Task: estimate the HSE06 result for a La_i center in rhombohedral perovskite AlLaO3.
Answer: emission width at 300 K (hole capture at charge +2) 0.41 eV

Q: What does r2SCAN with HSE06 band edges give for B vacancy in Pb2(BO3)Br (P321) (remark: further charges may be stable)?
A: The emission width at 300 K (electron capture at charge -2) is 0.56 eV.

Q: What does r2SCAN with HSE06 band edges give for Se vacancy in FeSbSe (P21/c)?
A: The emission width at 300 K (hole capture at charge 0) is 0.18 eV.

Task: estimate the r2SCAN with HSE06 band edges result for Fe on Zn's site in Ca2ZnO3 (Cmc21) (remark: further charges may be stable).
Answer: emission width at 300 K (hole capture at charge 0) 0.66 eV